{"compound": "Ti2AlSi2Ge", "space_group": "C2", "method": "PET-OMat-S (machine-learned potential)", "enthalpy of mixing ΔH_mix from the Fdd2 end members TiSiGe and TiAlSi [meV/atom]": -8.195}